First-principles data

Within DFT-r2SCAN, K2PbO3 (Pnma) is found to have an EFG tensor eigenvalue Vzz for K of 1.54 ×10²¹ V/m², an electric field gradient asymmetry η at the potassium nucleus of 0.95, a magnitude of the K quadrupole coupling constant of 2.25 MHz, a highest ν_NQR(K) of 1.28 MHz, an EFG tensor eigenvalue Vzz for Pb of -21.2 ×10²¹ V/m² and an electric field gradient asymmetry η at the lead nucleus of 0.24.